DFT results

Ti3N2O3 in Cm, No. 8, Nb_{Ti} defect (site 5 of 6), 16.7% Nb substitution by HSE (remark: doubtful) => total magnetic moment per cell 0.499 μ_B, largest single-site spin moment (m_max) 0.204 μ_B